Calculated properties

formula	space group	system	experimental value	method	remark	result
VNO	P21/c	lattice fixed to that of NbNO	-	B1WC	-	theoretical band gap 1.18 eV
Zn2Mg2Ba	Cmmm	-	-	HSE	without LO-TO splitting	highest zone-center phonon 202 cm⁻¹
InZn3AgTe5	P1	-	-	MACE-MPA-0 (machine-learned potential)	-	formation energy -0.42 eV per atom
YLi3P2	P-3m1	-	-	mBEEF	-	volume 15.8 Å³ per atom
Ni2LaBaSb2	P-3m1	-	-	r²SCAN	-	density 6.789 g/cm³; mean distance to the nearest neighbour 2.827 Å; lattice constant a 4.395 Å; lattice constant c 9.315 Å; mean distance from the Sb site to its 3 nearest neighbours 2.542 Å
AlInCuLiTe2S2	P1	-	-	r2SCAN+SOC	-	electron effective mass 0.23 electron masses
Zn2Cd4SSe5	P3m1	-	-	r²SCAN	-	volume 26.2 Å³ per atom
AlCo3Mn2	Cmmm	(100)-plane biaxial strain: +0.75%	-	HSE	-	density of states within about 0.2 eV of the Fermi level 0.433 states/eV per atom; spin polarisation near the Fermi level -35.36 %; largest spin moment on one atom 3.916 μB; energy relative to the unstrained cell 1.208 meV/atom; mean in-plane stress, positive in tension 1.249 GPa
Ga3CuNi2	P-3m1	-	-	r²SCAN	-	density 8.799 g/cm³; mean distance to the nearest neighbour 2.501 Å; lattice constant a 4.106 Å; lattice constant c 5.043 Å; mean distance from the Ga site to its first shell of neighbours 2.650 Å
PtBaF	R-3m	-	-	r2SCAN+rVV10	doubtful: it includes the strain energy of another functional's geometry	formation energy -2.47 eV per atom
AlCu4W	Cmmm	-	-	rev-vdW-DF2	-	density of states within about 0.2 eV of the Fermi level 0.508 states/eV per atom
Mg2BaO3	P-3m1	-	-	r²SCAN	-	formation energy -2.63 eV per atom
Ru3NbSi2	P4/mmm	-	-	v2-sregTM	-	density of states within about 0.2 eV of the Fermi level 0.535 states/eV per atom
δ-hafnium mononitride	-	uniaxial [111] strain of -1.2%	unstrained HfN (Fm-3m): band gap 0 eV (a metal, no gap)	LDA (VWN)	-	theoretical band gap 0.00 eV
GaCu2Pt	P4/mmm	-	-	r²SCAN	-	formation energy -0.34 eV per atom
CsCl-type PdLi	Pm-3m	(111)-plane biaxial strain: +3%	-	PET-MAD-S 1.6 (machine-learned potential)	-	lowest optical phonon at the zone centre (negative if imaginary) 339.2 cm⁻¹